Computed values

| formula | symmetry | method | result |
|---|---|---|---|
| Ga3Al2P3Sb2 | Imm2 | r2SCAN | cell length a 4.055 Å; unit-cell parameter b 20.34 Å; c-axis length 5.695 Å; density ρ 4.239 g/cc; nearest-neighbor distance averaged over all atoms 2.418 Å; d_min(Sb–first shell) 2.585 Å |
| In3Ga2PAs4 | Imm2 | r2SCAN | cell length a 4.150 Å; unit-cell parameter b 4.159 Å; c-axis length 29.62 Å; density ρ 5.292 g/cc; nearest-neighbor distance averaged over all atoms 2.533 Å |